| Formula | Symmetry | Case | Theory | Remark | Result |
|---|---|---|---|---|---|
| Pca2₁ ZrO<sub>2</sub> with 6.25% Ba on cation sites, compensated by vacancies on 3.12% of O sites | - | in-plane cell vectors of the polar phase's (111) plane scaled by 0% biaxial strain, own orientation of lowest energy, one special quasi-random Zr<sub>30</sub>Ba<sub>2</sub>O<sub>62</sub> cell | r2SCAN+rVV10 | not checked against measurements | energy referenced to the polar Pca21 film 0.0 meV per formula unit |
| zinc-blende GaP | No. 216 | Re<sub>Ga</sub> defect, energetically preferred configuration in each charge state | HSE06 hybrid DFT | not checked against measurements | defect level E(0/-1) − E<sub>v</sub>, hydrostatic strain with ΔV/V₀ = -1.5% 1.858 eV; defect level E(0/-1) − E<sub>v</sub>, hydrostatic strain with ΔV/V₀ = +1.5% 1.861 eV; thermodynamic transition level 0/-1 above the valence band edge for -2% biaxial strain on (001), in the most stable defect orientation 1.731 eV; thermodynamic transition level 0/-1 above the valence band edge for +2% biaxial strain on (001), in the most stable defect orientation 1.669 eV; defect level E(0/-1) − E<sub>v</sub> in the most stable orientation, uniaxially stressed along [110] to -1% strain 1.785 eV; defect level E(0/-1) − E<sub>v</sub> in the most stable orientation, uniaxially stressed along [110] to +1% strain 1.795 eV |
| solid LaCl<sub>3</sub> | P63/m | etch reaction LaCl3(s) + C2H6(g) → LaCl2(C2H5)(g) + HCl(g) | r2SCAN+rVV10 | - | total reaction energy per atom removed 6.10 eV |
| cubic GaAs | No. 216 | C replacing Ga at the As-core Frank partial of vacancy type, (111) stacking fault bounded by a 1/3⟨111⟩ partial running along ⟨110⟩, minimum-energy core found, linear defect density 1 per 16.0 Å | r2SCAN meta-GGA | this method missed its lab check in Si; the clean core has a lower form, which was corrected for | binding energy to the dislocation (positive = attractive) for a mid-gap Fermi level, charge state 0 at the core and +1 in the bulk 1.26 eV; binding energy to the dislocation in charge state +1 (positive = attractive) 1.03 eV; binding energy to the dislocation in charge state 0 (positive = attractive) 1.63 eV; binding energy to the dislocation in charge state -1 (positive = attractive) 1.85 eV |
| hydroxylated (0001) surface of wurtzite ZnO with 5.6 bridging OH groups per nm² | - | N atom (in C5H13InNO; bonded to 3 C) of the adsorbed product of the step O-InMe(dmp)* + H2O → O-In(OH)(dmp)* + CH4 (earlier: InMe2(dmp) binds at O-H and loses Me as CH4; dmp = 3-dimethylaminopropyl), at a coverage of 0.92/nm² | r2SCAN+rVV10 | the slab has an unscreened polarization field; the product may have lower forms | min. N-C bond distance 1.46 Å; N-C bond length (max) 1.47 Å; vertical distance above the highest heavy atom of the adsorbate-free surface 2.5 Å |
| orthorhombic HfO<sub>2</sub> | No. 29 | Al<sub>Hf</sub>–Y<sub>Hf</sub> center, energetically preferred configuration in each charge state | HSE06 hybrid DFT | not checked against measurements | ΔE^f (q = 0, hydrostatic, ΔV/V<sub>0</sub> = -1.5%) 134 meV; ΔE^f (q = 0, hydrostatic, ΔV/V<sub>0</sub> = +1.5%) -142 meV; strain-induced shift in formation energy under -2% in-plane biaxial strain on (001), charge state q = 0 113 meV; strain-induced shift in formation energy under +2% in-plane biaxial strain on (001), charge state q = 0 -221 meV; change in defect formation energy at -1% strain under uniaxial stress along [100], charge state 0 -10 meV; change in defect formation energy at +1% strain under uniaxial stress along [100], charge state 0 -3 meV |
| sigma-5 (310)[001] symmetric tilt grain boundary in fcc Rh with Pt impurity | - | solute on the Rh site 2.9 Å away from the interface plane, boundary area of 0.91 nm² per solute atom | r2SCAN meta-GGA | this method missed its lab check | solute segregation energy, referenced to a substitutional site in bulk Rh (negative values favour segregation) -0.03 eV |
| wurtzite AlN | No. 186 | Ta<sub>Al</sub> defect, total spin moment of 0 μB in the +2 charge state and 1 μB in the +1 charge state | HISS + one-dimensional multiphonon theory with HSE06 coupling | from an extrapolated curve; other routes probably dominate; such values missed their lab check badly, and real capture can be far faster | direct MPE electron capture cross section at room temperature (initial charge +2) 4.4e-24 cm² |